Calculated properties

At the r2SCAN + SOC level, negative charge carriers (e⁻) in ordered CuGaTe1.5Se0.5 (C2) (remark: The undoped crystal's own electrons and holes change the coefficient by 10 μV/K or more up to 10¹⁸ per cm³ at 900 K, and the second set's often at heavier doping and lower temperature too. Those values hang on the gap, and on giving electrons and holes the same relaxation time. r2SCAN usually makes a gap too narrow. HSE06 gives these bands a gap of 1.19 eV) shows a Seebeck coefficient at 600 K and a carrier concentration of 1e+18 cm⁻³ of -363 μV K⁻¹, a Seebeck coefficient at 600 K and a carrier concentration of 1e+19 cm⁻³ of -217 μV K⁻¹ and a Seebeck coefficient at 600 K and a carrier concentration of 1e+20 cm⁻³ of -124 μV K⁻¹.